{"formula": "NaMn3Nb4O12", "sg": "Im-3", "xc": "DFT-r2SCAN", "net magnetic moment [μB/atom]": 0.69}
{"formula": "EuCN2", "sg": "R-3m", "xc": "r²SCAN+rVV10", "net magnetic moment [μB/atom]": 1.75}
{"formula": "trigonal Ba₂BiO₃I", "sg": "No. 156", "xc": "r²SCANh", "net magnetic moment [μB/atom]": 0.00}
{"formula": "NaCu4Sb2", "sg": "R-3m", "xc": "DFT-r2SCAN", "net magnetic moment [μB/atom]": 0.00}
{"formula": "cubic Si₃P₂S₆", "sg": "No. 217", "xc": "r²SCANh", "net magnetic moment [μB/atom]": 0.00}
{"formula": "orthorhombic GdCuZn", "sg": "No. 62", "xc": "DFT-PBE", "net magnetic moment [μB/atom]": 0.00}
{"formula": "cubic Li₂Zn₃", "sg": "No. 213", "xc": "DFT-r2SCAN", "net magnetic moment [μB/atom]": 0.00}
{"formula": "monoclinic sodium dithionate", "sg": "No. 12", "xc": "DFT-PBE", "net magnetic moment [μB/atom]": 0.00}